Relaxed structures from a DFT study of these cases:
- a 2-atom Sn cluster on Ir(111)
- a single Sn adatom on Ir(111)
- a 3-atom Sn cluster on Ir(111)
- a 4-atom Sn cluster on Ir(111)
- a 5-atom Sn cluster on Ir(111)
- a 6-atom Sn cluster on Ir(111)

They can include metastable forms and reference structures, such as a clean host or a free molecule. Learned potentials proposed many of the starting structures, and made any amorphous part.

A slab (Ir64Sn3), relaxed in PBEsol with the first 32 atoms held:
67
Lattice="10.834 0 0 5.417 9.3825 0 0 0 25.0764" pbc="T T F"
Ir 1.355 0.782 1.998
Ir 4.063 0.782 1.998
Ir 6.772 0.782 1.998
Ir 9.48 0.782 1.998
Ir 2.708 3.127 1.998
Ir 5.417 3.127 1.998
Ir 8.125 3.127 1.998
Ir 10.834 3.127 1.998
Ir 4.063 5.473 1.998
Ir 6.772 5.473 1.998
Ir 9.48 5.473 1.998
Ir 12.188 5.473 1.998
Ir 5.417 7.819 1.998
Ir 8.125 7.819 1.998
Ir 10.834 7.819 1.998
Ir 13.542 7.819 1.998
Ir 2.708 1.564 4.21
Ir 5.417 1.564 4.21
Ir 8.125 1.564 4.21
Ir 10.834 1.564 4.21
Ir 4.063 3.909 4.21
Ir 6.772 3.909 4.21
Ir 9.48 3.909 4.21
Ir 12.189 3.909 4.21
Ir 5.417 6.255 4.21
Ir 8.125 6.255 4.21
Ir 10.834 6.255 4.21
Ir 13.542 6.255 4.21
Ir 6.772 8.601 4.21
Ir 9.48 8.601 4.21
Ir 12.188 8.601 4.21
Ir 14.897 8.601 4.21
Ir 2.7 0 6.408
Ir 5.407 0.006 6.388
Ir 8.133 0.002 6.391
Ir 6.776 2.345 6.375
Ir 9.485 2.341 6.39
Ir 12.182 2.349 6.389
Ir 4.059 2.353 6.407
Ir 2.716 4.684 6.41
Ir 5.41 4.691 6.408
Ir 8.118 4.696 6.391
Ir 10.841 4.689 6.39
Ir 6.768 7.043 6.408
Ir 9.483 7.034 6.375
Ir 12.19 7.029 6.391
Ir 14.895 7.038 6.365
Ir 5.428 9.38 6.411
Ir 1.356 0.774 8.606
Ir 4.098 0.761 8.57
Ir 6.775 0.779 8.55
Ir 9.444 0.784 8.565
Ir 2.717 3.13 8.605
Ir 5.443 3.105 8.601
Ir 8.121 3.131 8.552
Ir 10.795 3.15 8.596
Ir 4.053 5.506 8.595
Ir 6.792 5.461 8.572
Ir 9.475 5.476 8.552
Ir 12.169 5.503 8.565
Ir 5.384 7.811 8.595
Ir 8.158 7.808 8.601
Ir 10.839 7.817 8.55
Ir 13.537 7.822 8.55
Sn 12.073 2.414 10.827
Sn 4.15 3.975 10.803
Sn 6.758 8.492 10.803

A slab (Ir64Sn3, net moment 0.6 μB), relaxed in RPBE with the first 32 atoms held:
67
Lattice="10.9924 0 0 5.4962 9.5197 0 0 0 25.4431" pbc="T T F"
Ir 1.375 0.794 2.027
Ir 4.122 0.794 2.027
Ir 6.871 0.794 2.027
Ir 9.619 0.794 2.027
Ir 2.748 3.173 2.027
Ir 5.496 3.173 2.027
Ir 8.244 3.173 2.027
Ir 10.992 3.173 2.027
Ir 4.122 5.553 2.027
Ir 6.871 5.553 2.027
Ir 9.619 5.553 2.027
Ir 12.367 5.553 2.027
Ir 5.496 7.933 2.027
Ir 8.244 7.933 2.027
Ir 10.992 7.933 2.027
Ir 13.74 7.933 2.027
Ir 2.748 1.586 4.272
Ir 5.496 1.586 4.272
Ir 8.244 1.586 4.272
Ir 10.992 1.586 4.272
Ir 4.122 3.966 4.272
Ir 6.871 3.966 4.272
Ir 9.619 3.966 4.272
Ir 12.367 3.966 4.272
Ir 5.496 6.347 4.272
Ir 8.244 6.347 4.272
Ir 10.992 6.347 4.272
Ir 13.74 6.347 4.272
Ir 6.871 8.727 4.272
Ir 9.619 8.727 4.272
Ir 12.367 8.727 4.272
Ir 15.115 8.727 4.272
Ir 5.496 0 6.475
Ir 1.377 2.386 6.481
Ir 4.117 2.394 6.486
Ir 6.861 2.385 6.476
Ir 9.625 2.384 6.478
Ir 5.494 4.771 6.497
Ir 8.242 4.763 6.473
Ir 10.999 4.759 6.48
Ir 13.738 4.758 6.491
Ir 4.131 7.133 6.497
Ir 6.861 7.135 6.495
Ir 9.613 7.14 6.476
Ir 12.376 7.129 6.485
Ir 5.498 9.517 6.473
Ir 8.242 9.516 6.476
Ir 13.741 9.509 6.476
Ir 1.373 0.788 8.674
Ir 4.123 0.784 8.676
Ir 6.871 0.794 8.676
Ir 9.615 0.801 8.673
Ir 2.749 3.115 8.737
Ir 5.516 3.136 8.682
Ir 8.249 3.166 8.673
Ir 10.967 3.159 8.678
Ir 6.907 5.521 8.736
Ir 4.126 5.556 8.72
Ir 9.614 5.555 8.674
Ir 12.316 5.583 8.736
Ir 8.271 7.949 8.682
Ir 10.986 7.938 8.676
Ir 5.486 7.982 8.735
Ir 13.719 7.968 8.682
Sn 13.619 4.686 10.911
Sn 5.595 6.4 10.917
Sn 4.073 5.601 13.295

A slab (Ir64Sn3, net moment 0.4 μB), relaxed in PBEsol with the first 32 atoms held:
67
Lattice="10.834 0 0 5.417 9.3825 0 0 0 25.0764" pbc="T T F"
Ir 1.355 0.782 1.998
Ir 4.063 0.782 1.998
Ir 6.772 0.782 1.998
Ir 9.48 0.782 1.998
Ir 2.708 3.127 1.998
Ir 5.417 3.127 1.998
Ir 8.125 3.127 1.998
Ir 10.834 3.127 1.998
Ir 4.063 5.473 1.998
Ir 6.772 5.473 1.998
Ir 9.48 5.473 1.998
Ir 12.188 5.473 1.998
Ir 5.417 7.819 1.998
Ir 8.125 7.819 1.998
Ir 10.834 7.819 1.998
Ir 13.542 7.819 1.998
Ir 2.708 1.564 4.21
Ir 5.417 1.564 4.21
Ir 8.125 1.564 4.21
Ir 10.834 1.564 4.21
Ir 4.063 3.909 4.21
Ir 6.772 3.909 4.21
Ir 9.48 3.909 4.21
Ir 12.189 3.909 4.21
Ir 5.417 6.255 4.21
Ir 8.125 6.255 4.21
Ir 10.834 6.255 4.21
Ir 13.542 6.255 4.21
Ir 6.772 8.601 4.21
Ir 9.48 8.601 4.21
Ir 12.188 8.601 4.21
Ir 14.897 8.601 4.21
Ir 5.417 0 6.387
Ir 9.485 2.349 6.389
Ir 1.356 2.351 6.392
Ir 4.059 2.357 6.397
Ir 6.763 2.35 6.388
Ir 5.417 4.7 6.405
Ir 8.125 4.694 6.384
Ir 10.839 4.691 6.391
Ir 13.538 4.689 6.399
Ir 4.071 7.033 6.405
Ir 6.764 7.033 6.406
Ir 9.475 7.037 6.388
Ir 12.196 7.029 6.396
Ir 5.419 9.382 6.383
Ir 8.124 9.379 6.388
Ir 13.542 9.373 6.389
Ir 1.353 0.777 8.552
Ir 4.065 0.773 8.555
Ir 6.772 0.782 8.555
Ir 9.476 0.789 8.552
Ir 2.709 3.072 8.607
Ir 5.435 3.094 8.563
Ir 8.13 3.12 8.551
Ir 10.811 3.114 8.558
Ir 6.807 5.442 8.606
Ir 4.066 5.475 8.582
Ir 9.475 5.475 8.552
Ir 12.14 5.502 8.607
Ir 8.15 7.833 8.562
Ir 10.827 7.825 8.555
Ir 5.408 7.866 8.606
Ir 13.523 7.85 8.563
Sn 13.433 4.623 10.742
Sn 5.506 6.303 10.747
Sn 3.997 5.554 13.057

A slab (Ir64Sn4), relaxed in r2SCAN+rVV10 with the first 32 atoms held:
68
Lattice="10.8442 0 0 5.4221 9.3913 0 0 0 25.1" pbc="T T F"
Ir 1.356 0.783 2
Ir 4.067 0.783 2
Ir 6.778 0.783 2
Ir 9.489 0.783 2
Ir 2.711 3.13 2
Ir 5.422 3.13 2
Ir 8.133 3.13 2
Ir 10.844 3.13 2
Ir 4.067 5.478 2
Ir 6.778 5.478 2
Ir 9.489 5.478 2
Ir 12.2 5.478 2
Ir 5.422 7.826 2
Ir 8.133 7.826 2
Ir 10.844 7.826 2
Ir 13.555 7.826 2
Ir 2.711 1.565 4.214
Ir 5.422 1.565 4.214
Ir 8.133 1.565 4.214
Ir 10.844 1.565 4.214
Ir 4.067 3.913 4.214
Ir 6.778 3.913 4.214
Ir 9.489 3.913 4.214
Ir 12.2 3.913 4.214
Ir 5.422 6.261 4.214
Ir 8.133 6.261 4.214
Ir 10.844 6.261 4.214
Ir 13.555 6.261 4.214
Ir 6.778 8.609 4.214
Ir 9.489 8.609 4.214
Ir 12.2 8.609 4.214
Ir 14.911 8.609 4.214
Ir 2.704 0.013 6.412
Ir 1.366 2.343 6.417
Ir 9.495 2.35 6.391
Ir 4.055 2.352 6.404
Ir 6.769 2.357 6.395
Ir 2.716 4.701 6.409
Ir 5.416 4.688 6.415
Ir 8.126 4.692 6.396
Ir 10.848 4.685 6.392
Ir 4.073 7.034 6.412
Ir 6.771 7.05 6.383
Ir 9.48 7.048 6.387
Ir 12.211 7.044 6.388
Ir 5.418 9.381 6.409
Ir 10.853 9.39 6.376
Ir 13.562 9.384 6.399
Ir 1.355 0.785 8.641
Ir 4.096 0.763 8.605
Ir 6.774 0.774 8.559
Ir 9.445 0.81 8.611
Ir 2.696 3.125 8.629
Ir 5.445 3.087 8.615
Ir 8.143 3.121 8.563
Ir 10.807 3.148 8.565
Ir 6.82 5.508 8.6
Ir 9.49 5.487 8.558
Ir 12.155 5.506 8.598
Ir 5.429 7.803 8.605
Ir 8.153 7.801 8.562
Ir 10.838 7.83 8.551
Ir 13.534 7.837 8.568
Ir 4.068 5.495 8.657
Sn 2.844 1.497 10.841
Sn 5.686 4.629 10.817
Sn 13.354 4.827 10.848
Sn 16.109 9.318 10.81

A slab (Ir64Sn4), relaxed in r2SCAN+rVV10 with the first 32 atoms held:
68
Lattice="10.8442 0 0 5.4221 9.3913 0 0 0 25.1" pbc="T T F"
Ir 1.356 0.783 2
Ir 4.067 0.783 2
Ir 6.778 0.783 2
Ir 9.489 0.783 2
Ir 2.711 3.13 2
Ir 5.422 3.13 2
Ir 8.133 3.13 2
Ir 10.844 3.13 2
Ir 4.067 5.478 2
Ir 6.778 5.478 2
Ir 9.489 5.478 2
Ir 12.2 5.478 2
Ir 5.422 7.826 2
Ir 8.133 7.826 2
Ir 10.844 7.826 2
Ir 13.555 7.826 2
Ir 2.711 1.565 4.214
Ir 5.422 1.565 4.214
Ir 8.133 1.565 4.214
Ir 10.844 1.565 4.214
Ir 4.067 3.913 4.214
Ir 6.778 3.913 4.214
Ir 9.489 3.913 4.214
Ir 12.2 3.913 4.214
Ir 5.422 6.261 4.214
Ir 8.133 6.261 4.214
Ir 10.844 6.261 4.214
Ir 13.555 6.261 4.214
Ir 6.778 8.609 4.214
Ir 9.489 8.609 4.214
Ir 12.2 8.609 4.214
Ir 14.911 8.609 4.214
Ir 2.707 0.007 6.401
Ir 5.425 0.009 6.4
Ir 10.839 0 6.367
Ir 1.368 2.345 6.413
Ir 4.068 2.348 6.432
Ir 6.759 2.346 6.41
Ir 9.49 2.35 6.4
Ir 5.418 4.707 6.396
Ir 8.136 4.688 6.377
Ir 10.85 4.688 6.391
Ir 13.549 4.695 6.397
Ir 4.075 7.033 6.417
Ir 6.768 7.041 6.411
Ir 12.204 7.043 6.394
Ir 9.483 7.051 6.395
Ir 13.562 9.382 6.379
Ir 6.806 0.75 8.6
Ir 1.321 0.761 8.589
Ir 4.073 0.765 8.649
Ir 9.487 0.78 8.553
Ir 2.697 3.128 8.639
Ir 5.447 3.143 8.617
Ir 8.155 3.142 8.566
Ir 10.809 3.13 8.57
Ir 4.075 5.48 8.625
Ir 6.805 5.458 8.604
Ir 9.483 5.483 8.557
Ir 12.161 5.499 8.604
Ir 8.154 7.814 8.574
Ir 10.834 7.806 8.566
Ir 5.406 7.856 8.608
Ir 13.54 7.851 8.567
Sn 2.508 1.447 10.848
Sn 5.678 1.627 10.824
Sn 13.427 4.794 10.838
Sn 5.549 6.324 10.809

A slab (Ir64Sn4), relaxed in r2SCAN+rVV10 with the first 32 atoms held:
68
Lattice="10.8442 0 0 5.4221 9.3913 0 0 0 25.1" pbc="T T F"
Ir 1.356 0.783 2
Ir 4.067 0.783 2
Ir 6.778 0.783 2
Ir 9.489 0.783 2
Ir 2.711 3.13 2
Ir 5.422 3.13 2
Ir 8.133 3.13 2
Ir 10.844 3.13 2
Ir 4.067 5.478 2
Ir 6.778 5.478 2
Ir 9.489 5.478 2
Ir 12.2 5.478 2
Ir 5.422 7.826 2
Ir 8.133 7.826 2
Ir 10.844 7.826 2
Ir 13.555 7.826 2
Ir 2.711 1.565 4.214
Ir 5.422 1.565 4.214
Ir 8.133 1.565 4.214
Ir 10.844 1.565 4.214
Ir 4.067 3.913 4.214
Ir 6.778 3.913 4.214
Ir 9.489 3.913 4.214
Ir 12.2 3.913 4.214
Ir 5.422 6.261 4.214
Ir 8.133 6.261 4.214
Ir 10.844 6.261 4.214
Ir 13.555 6.261 4.214
Ir 6.778 8.609 4.214
Ir 9.489 8.609 4.214
Ir 12.2 8.609 4.214
Ir 14.911 8.609 4.214
Ir 2.694 0.009 6.398
Ir 5.421 0.008 6.393
Ir 8.149 0.009 6.398
Ir 10.843 0.011 6.425
Ir 4.056 2.345 6.393
Ir 6.787 2.346 6.393
Ir 9.498 2.341 6.425
Ir 12.188 2.341 6.425
Ir 5.421 4.695 6.383
Ir 8.138 4.687 6.393
Ir 10.843 4.676 6.398
Ir 13.548 4.688 6.392
Ir 9.479 7.038 6.392
Ir 12.206 7.038 6.393
Ir 6.772 7.052 6.393
Ir 14.914 7.052 6.393
Ir 4.096 0.767 8.562
Ir 6.751 0.768 8.561
Ir 5.422 3.14 8.551
Ir 2.766 3.162 8.595
Ir 8.078 3.163 8.598
Ir 4.075 5.473 8.551
Ir 6.769 5.473 8.551
Ir 9.489 5.511 8.561
Ir 12.201 5.511 8.561
Ir 5.423 7.762 8.598
Ir 8.161 7.809 8.561
Ir 10.846 7.827 8.56
Ir 13.529 7.811 8.562
Ir 1.395 0.759 8.669
Ir 9.452 0.761 8.669
Ir 10.844 3.176 8.669
Sn 1.635 2.507 10.796
Sn 9.21 2.509 10.798
Sn 5.419 9.069 10.798
Sn 10.845 1.566 13.046

A slab (Ir64Sn4), relaxed in r2SCAN+rVV10 with the first 32 atoms held:
68
Lattice="10.8442 0 0 5.4221 9.3913 0 0 0 25.1" pbc="T T F"
Ir 1.356 0.783 2
Ir 4.067 0.783 2
Ir 6.778 0.783 2
Ir 9.489 0.783 2
Ir 2.711 3.13 2
Ir 5.422 3.13 2
Ir 8.133 3.13 2
Ir 10.844 3.13 2
Ir 4.067 5.478 2
Ir 6.778 5.478 2
Ir 9.489 5.478 2
Ir 12.2 5.478 2
Ir 5.422 7.826 2
Ir 8.133 7.826 2
Ir 10.844 7.826 2
Ir 13.555 7.826 2
Ir 2.711 1.565 4.214
Ir 5.422 1.565 4.214
Ir 8.133 1.565 4.214
Ir 10.844 1.565 4.214
Ir 4.067 3.913 4.214
Ir 6.778 3.913 4.214
Ir 9.489 3.913 4.214
Ir 12.2 3.913 4.214
Ir 5.422 6.261 4.214
Ir 8.133 6.261 4.214
Ir 10.844 6.261 4.214
Ir 13.555 6.261 4.214
Ir 6.778 8.609 4.214
Ir 9.489 8.609 4.214
Ir 12.2 8.609 4.214
Ir 14.911 8.609 4.214
Ir 2.714 0.007 6.394
Ir 8.124 0 6.406
Ir 10.838 0.008 6.389
Ir 4.075 2.344 6.398
Ir 9.479 2.341 6.422
Ir 12.187 2.349 6.401
Ir 6.786 2.353 6.411
Ir 5.427 4.69 6.392
Ir 8.137 4.683 6.399
Ir 10.839 4.69 6.399
Ir 13.55 4.699 6.388
Ir 4.072 7.042 6.374
Ir 6.78 7.035 6.397
Ir 9.497 7.038 6.395
Ir 12.197 7.054 6.41
Ir 10.861 9.388 6.416
Ir 9.509 0.727 8.599
Ir 1.374 0.763 8.565
Ir 4.021 0.779 8.569
Ir 6.766 0.78 8.61
Ir 2.708 3.141 8.557
Ir 5.364 3.166 8.596
Ir 10.882 3.159 8.622
Ir 4.056 5.488 8.551
Ir 6.779 5.505 8.564
Ir 9.488 5.499 8.561
Ir 12.208 5.458 8.567
Ir 5.431 7.811 8.558
Ir 8.127 7.823 8.561
Ir 10.806 7.814 8.638
Ir 13.6 7.803 8.598
Ir 8.142 3.161 8.673
Sn 9.762 2.214 10.782
Sn 6.534 2.513 10.782
Sn 12.272 8.491 10.768
Sn 7.933 1.003 12.828

A slab (Ir64Sn4), relaxed in RPBE with the first 32 atoms held:
68
Lattice="10.9924 0 0 5.4962 9.5197 0 0 0 25.4431" pbc="T T F"
Ir 1.375 0.794 2.027
Ir 4.122 0.794 2.027
Ir 6.871 0.794 2.027
Ir 9.619 0.794 2.027
Ir 2.748 3.173 2.027
Ir 5.496 3.173 2.027
Ir 8.244 3.173 2.027
Ir 10.992 3.173 2.027
Ir 4.122 5.553 2.027
Ir 6.871 5.553 2.027
Ir 9.619 5.553 2.027
Ir 12.367 5.553 2.027
Ir 5.496 7.933 2.027
Ir 8.244 7.933 2.027
Ir 10.992 7.933 2.027
Ir 13.74 7.933 2.027
Ir 2.748 1.586 4.272
Ir 5.496 1.586 4.272
Ir 8.244 1.586 4.272
Ir 10.992 1.586 4.272
Ir 4.122 3.966 4.272
Ir 6.871 3.966 4.272
Ir 9.619 3.966 4.272
Ir 12.367 3.966 4.272
Ir 5.496 6.347 4.272
Ir 8.244 6.347 4.272
Ir 10.992 6.347 4.272
Ir 13.74 6.347 4.272
Ir 6.871 8.727 4.272
Ir 9.619 8.727 4.272
Ir 12.367 8.727 4.272
Ir 15.115 8.727 4.272
Ir 2.741 0.013 6.497
Ir 1.386 2.375 6.507
Ir 4.11 2.386 6.492
Ir 6.86 2.39 6.479
Ir 9.625 2.382 6.477
Ir 10.997 4.749 6.475
Ir 2.755 4.764 6.498
Ir 5.49 4.752 6.5
Ir 8.236 4.756 6.48
Ir 4.129 7.129 6.499
Ir 6.863 7.147 6.469
Ir 9.609 7.145 6.47
Ir 12.378 7.14 6.474
Ir 5.493 9.51 6.495
Ir 11.001 9.518 6.46
Ir 13.748 9.512 6.482
Ir 4.152 0.773 8.718
Ir 6.867 0.785 8.67
Ir 9.572 0.822 8.725
Ir 5.521 3.13 8.731
Ir 2.733 3.168 8.75
Ir 8.255 3.164 8.675
Ir 10.954 3.191 8.679
Ir 6.914 5.584 8.715
Ir 9.62 5.563 8.669
Ir 12.32 5.582 8.711
Ir 5.503 7.91 8.722
Ir 8.265 7.907 8.675
Ir 10.986 7.937 8.662
Ir 13.72 7.945 8.681
Ir 1.375 0.795 8.757
Ir 4.126 5.57 8.774
Sn 2.9 1.51 11.006
Sn 5.791 4.678 10.982
Sn 13.527 4.918 11.011
Sn 16.319 9.452 10.969

A slab (Ir64Sn4), relaxed in PBEsol with the first 32 atoms held:
68
Lattice="10.834 0 0 5.417 9.3825 0 0 0 25.0764" pbc="T T F"
Ir 1.355 0.782 1.998
Ir 4.063 0.782 1.998
Ir 6.772 0.782 1.998
Ir 9.48 0.782 1.998
Ir 2.708 3.127 1.998
Ir 5.417 3.127 1.998
Ir 8.125 3.127 1.998
Ir 10.834 3.127 1.998
Ir 4.063 5.473 1.998
Ir 6.772 5.473 1.998
Ir 9.48 5.473 1.998
Ir 12.188 5.473 1.998
Ir 5.417 7.819 1.998
Ir 8.125 7.819 1.998
Ir 10.834 7.819 1.998
Ir 13.542 7.819 1.998
Ir 2.708 1.564 4.21
Ir 5.417 1.564 4.21
Ir 8.125 1.564 4.21
Ir 10.834 1.564 4.21
Ir 4.063 3.909 4.21
Ir 6.772 3.909 4.21
Ir 9.48 3.909 4.21
Ir 12.189 3.909 4.21
Ir 5.417 6.255 4.21
Ir 8.125 6.255 4.21
Ir 10.834 6.255 4.21
Ir 13.542 6.255 4.21
Ir 6.772 8.601 4.21
Ir 9.48 8.601 4.21
Ir 12.188 8.601 4.21
Ir 14.897 8.601 4.21
Ir 2.703 0.01 6.406
Ir 1.363 2.342 6.411
Ir 4.053 2.349 6.401
Ir 9.485 2.347 6.39
Ir 6.764 2.354 6.391
Ir 2.713 4.697 6.402
Ir 5.412 4.684 6.409
Ir 8.119 4.688 6.392
Ir 10.837 4.683 6.388
Ir 4.068 7.029 6.406
Ir 6.765 7.042 6.384
Ir 9.472 7.04 6.383
Ir 12.198 7.038 6.387
Ir 5.413 9.374 6.402
Ir 10.842 9.381 6.373
Ir 13.549 9.376 6.394
Ir 10.829 7.822 8.544
Ir 1.358 0.785 8.614
Ir 4.092 0.761 8.596
Ir 6.769 0.773 8.551
Ir 9.437 0.808 8.601
Ir 2.696 3.123 8.607
Ir 5.44 3.084 8.604
Ir 8.135 3.12 8.557
Ir 10.799 3.144 8.56
Ir 4.064 5.49 8.633
Ir 6.814 5.501 8.592
Ir 9.482 5.482 8.55
Ir 12.144 5.5 8.589
Ir 5.423 7.796 8.596
Ir 8.147 7.796 8.557
Ir 13.524 7.83 8.562
Sn 2.831 1.511 10.832
Sn 5.665 4.621 10.81
Sn 13.356 4.81 10.839
Sn 16.123 9.323 10.801

A slab (Ir64Sn4), relaxed in RPBE with the first 32 atoms held:
68
Lattice="10.9924 0 0 5.4962 9.5197 0 0 0 25.4431" pbc="T T F"
Ir 1.375 0.794 2.027
Ir 4.122 0.794 2.027
Ir 6.871 0.794 2.027
Ir 9.619 0.794 2.027
Ir 2.748 3.173 2.027
Ir 5.496 3.173 2.027
Ir 8.244 3.173 2.027
Ir 10.992 3.173 2.027
Ir 4.122 5.553 2.027
Ir 6.871 5.553 2.027
Ir 9.619 5.553 2.027
Ir 12.367 5.553 2.027
Ir 5.496 7.933 2.027
Ir 8.244 7.933 2.027
Ir 10.992 7.933 2.027
Ir 13.74 7.933 2.027
Ir 2.748 1.586 4.272
Ir 5.496 1.586 4.272
Ir 8.244 1.586 4.272
Ir 10.992 1.586 4.272
Ir 4.122 3.966 4.272
Ir 6.871 3.966 4.272
Ir 9.619 3.966 4.272
Ir 12.367 3.966 4.272
Ir 5.496 6.347 4.272
Ir 8.244 6.347 4.272
Ir 10.992 6.347 4.272
Ir 13.74 6.347 4.272
Ir 6.871 8.727 4.272
Ir 9.619 8.727 4.272
Ir 12.367 8.727 4.272
Ir 15.115 8.727 4.272
Ir 2.732 0.01 6.484
Ir 5.497 0.009 6.475
Ir 8.261 0.01 6.484
Ir 10.993 0.014 6.511
Ir 4.111 2.38 6.479
Ir 6.882 2.38 6.478
Ir 9.63 2.373 6.511
Ir 12.355 2.373 6.511
Ir 10.993 4.741 6.484
Ir 2.742 4.75 6.479
Ir 5.497 4.76 6.467
Ir 8.251 4.751 6.479
Ir 9.612 7.136 6.475
Ir 12.375 7.136 6.475
Ir 4.128 7.15 6.478
Ir 6.866 7.151 6.478
Ir 4.151 0.777 8.674
Ir 6.841 0.777 8.674
Ir 2.805 3.206 8.713
Ir 5.496 3.183 8.664
Ir 8.187 3.206 8.712
Ir 4.131 5.548 8.664
Ir 6.861 5.548 8.664
Ir 9.618 5.586 8.674
Ir 12.366 5.586 8.674
Ir 5.496 7.867 8.712
Ir 8.273 7.916 8.674
Ir 10.992 7.933 8.672
Ir 13.711 7.916 8.674
Ir 1.413 0.771 8.785
Ir 9.579 0.77 8.784
Ir 10.993 3.218 8.784
Sn 1.663 2.546 10.959
Sn 9.33 2.547 10.958
Sn 5.494 9.186 10.958
Sn 10.992 1.586 13.262

A slab (Ir64Sn4), relaxed in PBEsol with the first 32 atoms held:
68
Lattice="10.834 0 0 5.417 9.3825 0 0 0 25.0764" pbc="T T F"
Ir 1.355 0.782 1.998
Ir 4.063 0.782 1.998
Ir 6.772 0.782 1.998
Ir 9.48 0.782 1.998
Ir 2.708 3.127 1.998
Ir 5.417 3.127 1.998
Ir 8.125 3.127 1.998
Ir 10.834 3.127 1.998
Ir 4.063 5.473 1.998
Ir 6.772 5.473 1.998
Ir 9.48 5.473 1.998
Ir 12.188 5.473 1.998
Ir 5.417 7.819 1.998
Ir 8.125 7.819 1.998
Ir 10.834 7.819 1.998
Ir 13.542 7.819 1.998
Ir 2.708 1.564 4.21
Ir 5.417 1.564 4.21
Ir 8.125 1.564 4.21
Ir 10.834 1.564 4.21
Ir 4.063 3.909 4.21
Ir 6.772 3.909 4.21
Ir 9.48 3.909 4.21
Ir 12.189 3.909 4.21
Ir 5.417 6.255 4.21
Ir 8.125 6.255 4.21
Ir 10.834 6.255 4.21
Ir 13.542 6.255 4.21
Ir 6.772 8.601 4.21
Ir 9.48 8.601 4.21
Ir 12.188 8.601 4.21
Ir 14.897 8.601 4.21
Ir 2.696 0.008 6.394
Ir 5.418 0.008 6.387
Ir 8.139 0.007 6.394
Ir 10.834 0.011 6.418
Ir 4.054 2.345 6.39
Ir 6.781 2.345 6.39
Ir 9.489 2.341 6.418
Ir 12.18 2.341 6.418
Ir 2.704 4.684 6.39
Ir 5.418 4.692 6.38
Ir 8.132 4.684 6.39
Ir 10.835 4.677 6.394
Ir 4.067 7.045 6.39
Ir 6.768 7.046 6.39
Ir 9.474 7.033 6.387
Ir 12.196 7.033 6.387
Ir 5.417 3.137 8.544
Ir 4.071 5.468 8.544
Ir 6.763 5.468 8.544
Ir 1.391 0.76 8.646
Ir 4.089 0.767 8.555
Ir 6.744 0.767 8.555
Ir 9.442 0.76 8.646
Ir 2.765 3.16 8.587
Ir 8.069 3.16 8.586
Ir 10.834 3.17 8.646
Ir 9.479 5.504 8.555
Ir 12.188 5.504 8.555
Ir 5.417 7.754 8.586
Ir 8.152 7.803 8.555
Ir 10.834 7.818 8.551
Ir 13.516 7.803 8.555
Sn 1.627 2.502 10.788
Sn 9.207 2.503 10.788
Sn 5.415 9.067 10.788
Sn 10.833 1.563 13.037

A slab (Ir64Sn5), relaxed in r2SCAN+rVV10 with the first 32 atoms held:
69
Lattice="10.8442 0 0 5.4221 9.3913 0 0 0 25.1" pbc="T T F"
Ir 1.356 0.783 2
Ir 4.067 0.783 2
Ir 6.778 0.783 2
Ir 9.489 0.783 2
Ir 2.711 3.13 2
Ir 5.422 3.13 2
Ir 8.133 3.13 2
Ir 10.844 3.13 2
Ir 4.067 5.478 2
Ir 6.778 5.478 2
Ir 9.489 5.478 2
Ir 12.2 5.478 2
Ir 5.422 7.826 2
Ir 8.133 7.826 2
Ir 10.844 7.826 2
Ir 13.555 7.826 2
Ir 2.711 1.565 4.214
Ir 5.422 1.565 4.214
Ir 8.133 1.565 4.214
Ir 10.844 1.565 4.214
Ir 4.067 3.913 4.214
Ir 6.778 3.913 4.214
Ir 9.489 3.913 4.214
Ir 12.2 3.913 4.214
Ir 5.422 6.261 4.214
Ir 8.133 6.261 4.214
Ir 10.844 6.261 4.214
Ir 13.555 6.261 4.214
Ir 6.778 8.609 4.214
Ir 9.489 8.609 4.214
Ir 12.2 8.609 4.214
Ir 14.911 8.609 4.214
Ir 5.42 0.004 6.428
Ir 4.068 2.33 6.407
Ir 6.769 2.347 6.401
Ir 9.49 2.335 6.389
Ir 1.36 2.356 6.406
Ir 5.424 4.706 6.375
Ir 8.131 4.699 6.389
Ir 10.851 4.697 6.398
Ir 13.546 4.691 6.398
Ir 4.066 7.035 6.368
Ir 9.493 7.035 6.399
Ir 12.196 7.049 6.415
Ir 6.782 7.056 6.412
Ir 5.429 9.39 6.413
Ir 8.124 9.388 6.396
Ir 13.551 9.389 6.403
Ir 4.074 5.482 8.549
Ir 1.356 0.778 8.63
Ir 4.058 0.782 8.6
Ir 6.788 0.799 8.649
Ir 9.475 0.798 8.572
Ir 8.15 3.135 8.561
Ir 10.803 3.143 8.608
Ir 2.74 3.163 8.62
Ir 5.443 3.174 8.596
Ir 9.48 5.444 8.603
Ir 6.764 5.454 8.56
Ir 12.219 5.466 8.572
Ir 5.399 7.802 8.603
Ir 8.132 7.833 8.627
Ir 10.854 7.819 8.637
Ir 13.59 7.806 8.59
Sn 5.19 1.777 10.823
Sn 12.179 2.524 10.812
Sn 9.496 6.88 10.842
Sn 12.405 8.516 10.846
Sn 6.641 8.563 10.839
